We ran GGA-PBEsol on Ti4PtNi3Si4 in Pm (-2.4% biaxial strain in the (001) plane) and found that its total energy per atom referenced to zero strain is 17.82 meV per atom and its mean biaxial stress (tension positive) is -9.283 GPa.
We ran GGA-PBEsol on ordered ScGa0.5Al0.5O3 in R3 (+0.75% [0001]/[1-100] shear strain) and found that its total energy per atom referenced to zero strain is 0.176 meV per atom and its tangential stress is 0.720 GPa.
When InAlS3 in R3c (+2% biaxial strain in the (0001) plane, other dimensions held) is calculated with SevenNet-0 (machine-learned potential), the total energy per atom referenced to zero strain is 9.317 meV per atom and the mean biaxial stress (tension positive) is 3.628 GPa.
When MoSeS in P-3m1 (-0.5% axial strain in the [11-20] direction) is calculated with GFN1-xTB (tight binding) (remark: doubtful: it relaxed to a cell whose proportions differ from the given one's by over 8%), the total energy per atom referenced to zero strain is 0.191 meV per atom and the uniaxial stress (tension positive) is -0.644 GPa.